Calculated properties

Rh5Zn, (101) film, about 10 Å thick ({331} on the underlying cubic axes), with Pt for the outermost Rh
functional: LDA
WF: 5.17 eV

Hf2TiCrN4 (hafnium titanium chromium nitride) (I-4m2, tetragonal), (100)-oriented surface, 10.9 Å slab
functional: WC
WF: 2.67 eV

Ti3Ni3GeSi2, (10-10)-oriented film, thickness ≈ 10 Å, indices referred to the ordered cell, Pb substituted for the outermost Si
functional: r²SCAN
WF: 3.87 eV

intermetallic YbZnSn, (11-20)-oriented film, ≈9 Å thick, Sn → Si substitution at the outermost Sn sites
functional: PBEsol
WF: 3.54 eV

ordered GaP0.5Sb0.5(010) surface (C2/m, monoclinic), 5.5 Å slab
functional: r²SCAN
WF: 4.22 eV

intermetallic IrCu2(0001) surface (P-3m1, trigonal), 12.6 Å slab
functional: r²SCAN
WF: 5.18 eV

intermetallic Zr3Pd5(110) surface (P4/mmm, tetragonal), 9.7 Å slab
functional: HSE06
WF: 3.98 eV

Sc2SbSe(001) surface (Pnma, orthorhombic), 6.7 Å slab
functional: r2SCAN+SOC
WF: 2.14 eV

Fe6Co2N (iron cobalt nitride) (I4/mmm, tetragonal), (101)-oriented surface, 12.3 Å slab
functional: HSE06
WF: 4.61 eV

intermetallic MgZrRh(001) surface (Pnma, orthorhombic), 12.2 Å slab
functional: HSE06
WF: 3.41 eV

Ni3Al (trinickel aluminide) (Pmmn, orthorhombic), (100)-oriented surface, 8.1 Å slab
functional: HSE12s
WF: 4.78 eV

intermetallic CoAuCuSn3(10-10) surface (P-3m1, trigonal), 7.0 Å slab
functional: HSE06
WF: 4.28 eV

Co2AgAl (P-6m2), (11-20) surface, 4.0 Å film
functional: PBEsol
WF: 4.17 eV

intermetallic Mo3Ru2Ni(11-20) surface (P-6m2, hexagonal), 8.2 Å slab
functional: LDA
WF: 4.04 eV

intermetallic Pd4Au3Al(100) surface (I4/mmm, tetragonal), 6.1 Å slab
functional: PBEsol
WF: 5.22 eV

intermetallic CoPd, (0001)-oriented film, parent-cubic {111} orientation, thickness of about 8 Å, with replacement of the outermost palladium by platinum
functional: LDA
WF: 5.69 eV

VMo2B2 (vanadium molybdenum boride) (P4/mbm, tetragonal), (101)-oriented surface, 5.5 Å slab
functional: r²SCAN
WF: 3.97 eV

Ir2In3, (0001) film, about 11 Å thick, with Ga for the outermost In
functional: HISS
WF: 4.91 eV

intermetallic La2PdAl2(110) surface (C2/m, monoclinic), 8.4 Å slab
functional: OFR2
WF: 3.23 eV

Ti2SbTe2 (R-3m, rhombohedral), freestanding sheet, 1L nanosheet
functional: rVV10
WF: 4.87 eV

intermetallic Ti2Ir(100) surface (I4/mmm, tetragonal), 6.1 Å slab
functional: r²SCAN
WF: 3.74 eV

intermetallic PtAu8(001) surface (I4/mmm, tetragonal), 6.1 Å slab
functional: r²SCAN
remark: doubtful
WF: 5.22 eV

HfTi7N4 (Imm2), (010) surface, 6.9 Å film
functional: PBEsol
WF: 3.63 eV

intermetallic Fe2Co3Ni2(100) surface (C2/m, monoclinic), 7.7 Å slab
functional: PBEsol
WF: 4.31 eV

β-USi2 (P6/mmm), (11-20) surface, 4.0 Å film
functional: PBEsol+SOC
WF: 4.07 eV
observed: USi2 (phase not stated): work function 3 eV (thermionic emission)

intermetallic Ca3Pt4Ga2(001) surface (C2/m, monoclinic), 16.9 Å slab
functional: r²SCAN
WF: 2.93 eV

Mg3PtAl3Ge2 (magnesium platinum aluminum germanide) (P-62m, hexagonal), (10-10)-oriented surface, 5.8 Å slab
functional: LDA
WF: 4.29 eV

intermetallic Pt5In(010) surface (Cmmm, orthorhombic), 6.0 Å slab
functional: r2SCAN+D3(BJ)+SOC
WF: 5.50 eV

intermetallic VIr3(10-10) surface (P63/mmc, hexagonal), 9.4 Å slab
functional: PBEsol
WF: 5.26 eV

InGaTe, (11-20) film, about 8 Å thick
functional: optB88-vdW
WF: 3.96 eV

intermetallic Sc3RuPt2, (10-10)-oriented film, t_film ≈ 12 Å, surface ∥ parent {211}_cubic
functional: MS1
WF: 3.53 eV

UBiTe (uranium bismuth telluride) (P4/nmm, tetragonal), (100)-oriented surface, 10.9 Å slab
functional: HSE06
remark: doubtful
WF: 4.30 eV